DFT results

Crystal	Space group	System	Functional	Remark	Result
Mg2VO4	Fd-3m	Mo substituting for V, 1 in 4	LDA	-	density of states within about 0.4 eV of the Fermi level 0.372 states/eV per atom; spin polarisation near the Fermi level 96.00 %; net spin moment of the cell 4.999 μB; largest spin moment on one atom 1.293 μB
BaGe3Pt	I4mm, tetragonal	Pd_Pt, substituted fraction x = 1/5	optB88-vdW	doubtful: it includes the strain energy of another functional's geometry	substitution energy 0.35 eV
F8Ga2Ti(010)	C2/m, monoclinic	film thickness 10.3 Å	LDA	-	ionization energy 6.94 eV
Pd5SiY	P4/mmm, tetragonal	-	LDA	-	density of states within about 0.4 eV of the Fermi level 0.179 states/eV per atom
PdTi(010)	P2_1/m, monoclinic	film thickness 6.8 Å	MS-PBEl	-	density of states within about 0.2 eV of the Fermi level 1.497 states/eV per atom
CuHfTi	P4/nmm, tetragonal	-	HISS	-	density of states within about 0.2 eV of the Fermi level 0.324 states/eV per atom
AgCu2	P3112	(11-20) surface, 8.4 Å film	AM05	doubtful: it includes the strain energy of another functional's geometry	surface energy 1.71 J/m2
Rb2ZrBr6	Fm-3m	(111) surface, 6.1 Å film	GW (G0W0 from r²SCAN)	-	calculated band gap 6.21 eV
Ag4Br4S3Sr4Te	I4mm, tetragonal	-	LDA	doubtful: it includes the strain energy of another functional's geometry	energy of mixing from SrAgTeBr and SrAgSBr in the P4/nmm structure -5.008 meV/atom
LaO3Y(10-11)	R-3, rhombohedral	film thickness 9.8 Å	PBEsol	-	surface energy 1.27 J/m2
Cu4InY	F-43m, cubic	-	HSE06	-	calculated gap between filled and empty levels 0.000 eV
Cl6K2Tc	-	(111)-oriented film, approx. thickness 11 Å, Ag instead of the outermost K	PBEsol	-	mean distance to the nearest neighbour 2.449 Å; height between the outermost atoms 8.333 Å; distance from a replaced site to the nearest atom of the rest of the film 2.556 Å